Computed values

[r²SCAN+rVV10] Si-rich a-SiN:H with 13 at.% H (Si₅₂N₅₆H₁₆ model), reaction Si-N + HBr → Si-Br + H-N of one molecule with one Si-N bond, attack at Si bearing 1 H and 3 N, one 1.75 Å bond chosen as representative, leaving N attached to 3 Si with its other bonds 108° and 133° from it (remark: this method missed its lab check on reaction energies; the glass is a bond-switching model): reaction energy (from the free gas and the empty glass, negative if favourable) = 0.43 eV
[r²SCAN+rVV10//rev-vdW-DF2] CH₂(ads) → CH(ads) + H(ads) on Al-terminated Ni₂Al₃(101̄1) (remark: not checked against measurements): reaction energy (each species adsorbed separately) = -0.78 eV
[RPBE//rev-vdW-DF2] H transfer from adsorbed C₂H₅ to the Mo/Si-terminated tetragonal MoSi₂(110) surface to give C₂H₄* and H* (remark: not checked against measurements): reaction energy (each species adsorbed separately) = 0.22 eV
[RPBE//r²SCAN+rVV10] otherwise H-covered Si(001)-2×1 with unrebonded SB steps, reaction BH2* + H* → BH* + H2(g) (elimination from an adsorbed fragment; the group's H leaves with the other site's H) at two neighbouring atoms of a step's edge (Si-BH2 and Si-H), 4.73 nm² cell (remark: not checked against measurements): reaction energy (to the separated products, at the best site found) = 1.31 eV
[rev-vdW-DF2 on r²SCAN+rVV10 geometries] SrTiO₃ in the amorphous state, reaction Sr-O + HF → Sr-F + H-O of one molecule with one Sr-O bond, at a 2.54 Å bond chosen for low product energy, attacked Sr: 7 O, leaving O: 1 Ti + 3 Sr at 100°, 104° and 146° to the bond (remark: the same calculation in r2SCAN+rVV10 missed its lab check on reaction energies; a learned potential made the glass; other bonds change too; the search is unsure in glasses with a metal; the molecule falls apart with no barrier; the attacked bond doesn't fully break): reaction energy (from the free gas and the empty glass, negative if favourable) = -1.89 eV
[optB88-vdW//rev-vdW-DF2] SiHF₂(a) → SiHF(a) + F(a) on the Pt(111) facet (remark: not checked against measurements): reaction energy (each species adsorbed separately) = 1.56 eV
[rev-vdW-DF2] dissociation step *Al(CH₃)₃ → *Al(CH₃)₂ + *CH₃ on the (100) facet of Rh (remark: this method puts whole depositions too far uphill): reaction energy (each species adsorbed separately) = -0.20 eV
[optB88-vdW//rev-vdW-DF2] SiH₃CH₃* dissociation to SiH₂CH₃* and H* on C54-phase TiSi₂(131) with mixed Si/Ti termination (indexed with a < b < c) (remark: not checked against measurements): reaction energy (each species adsorbed separately) = -0.54 eV
[RPBE//r²SCAN+rVV10] pristine Al(111) surface, reaction WF5* → WF4* + F* (further dissociation; following WF6 → WF5* + F*; the grafted W is bonded to four Al of the surface), surface supercell of 1.10 nm² (remark: not checked against measurements; a structure isn't fully relaxed; the initial surface has a lower form; the starting surface has a lower form): reaction energy (to the product, at the best site found) = -0.85 eV
[optB88-vdW//rev-vdW-DF2] reaction Ir(PF3)* → Ir* + PF3* on Si-terminated IrSi(011) (axes b < a < c) precovered with 10.2 P per nm², A = 1.57 nm² (remark: this method puts whole depositions too far uphill; the surface itself rearranges; the layer rearranges into a higher form than its reference, and a lower one may exist; an adsorbed state may be short-lived): reaction energy (each species adsorbed separately) = 1.17 eV
[r²SCAN+rVV10//rev-vdW-DF2] the reaction TaCp2* → Ta(Cp)* + (Cp)* on N-terminated ε-TaN(10-11) (remark: this method puts whole depositions too far uphill): reaction energy (each species adsorbed separately) = -0.22 eV
[r²SCAN+rVV10//rev-vdW-DF2] HCHO(ads) → HCO(ads) + H(ads) on Ru(0001) at a C₂H₅ precoverage of 5.9 nm⁻², A = 1.02 nm² (remark: not checked against measurements; the layer rearranges into a higher form than its reference, and a lower one may exist; an adsorbed state may be short-lived): reaction energy (each species adsorbed separately) = -0.48 eV